Calculations on dimethylbis(methylcyclopentadienyl)hafnium adsorbed on a full inhibitor layer of bis(dimethylamino)dimethylsilane (bound by SiMe2(NMe2)2 + H* → SiC4H12N* + C2H7N; 2.1 per nm²), less one molecule per cell, on a-SiO2 with a surface OH coverage of 4.1 per nm² (1.45 nm² cell) with HSE06-D3(BJ)//r2SCAN+rVV10 (remark: not checked against measurements; one patch of a glass that a learned potential made; the reference layer relaxed to a lower form; the slab has a lower form) yield a molecular adsorption energy (negative if bound) of -1.02 eV.